Simulation summary

We ran MACE-MPA-0 (machine-learned potential) on Ca₂IrRhO₆ [C2/m, No. 12] and found that its volume is 11.6 Å³ per atom.
We ran GGA-PBEsol on RbKSrCr₂O₈ [R3m, No. 160] and found that its volume is 15.3 Å³ per atom.
We ran r2SCAN+D3(BJ) on the (110) surface of Y4HfRh5 [P4/mmm] (4.7 Å film) (remark: doubtful) and found that its average DOS within approximately ±0.2 eV of the Fermi level is 0.646 states/eV per atom.
We ran r2SCAN+D3(BJ) on neutral Sᵢ in ZrSn₄S₇Se₃ [P3m1, No. 156] (45-atom cell) and found that its maximum atomic displacement in the host lattice is 1.006 Å.
We ran MACE-MPA-0 (machine-learned potential) on Au₁₂Cu₃Zn [P4/mmm, No. 123] and found that its Hill-averaged shear modulus GH is 25.93 GPa, its VRH-averaged elastic modulus E is 72.95 GPa, its elastic stiffness c11 is 154.1 GPa, its elastic stiffness c12 is 118.9 GPa, its elastic stiffness c13 is 118.7 GPa and its elastic stiffness c33 is 153.3 GPa.
When Ta2Mn3Au [P63/mmc] is calculated with GGA-PBEsol, the heat of formation is -0.14 eV/atom.
In experiments on Fe2O3 (haematite, R-3c), the mean surface energy is 1.357 J/m² (surface free energy in vacuo). We ran GGA-PBEsol on the (101̄1) facet of Fe₂O₃ (ferric oxide) [R3̄c, No. 167] (5.8 Å film) and found that its surface energy per unit area is 1.69 J m⁻².
When CsRbOsO₄ [I4̄, No. 82] is calculated with GGA-PBEsol, the Hill-averaged shear modulus GH is 3.32 GPa, the VRH-averaged elastic modulus E is 9.28 GPa, the Γ-point frequency of the computational cell's topmost phonon branch is 877.6 1/cm, the mixing enthalpy with respect to I4̄2m Rb₂OsO₄ and I4̄2m Cs₂OsO₄ is -0.154 meV per atom, the Poisson's ratio (Hill) is 0.399 and the longitudinal acoustic velocity (polycrystalline average) is 2.155 km/s.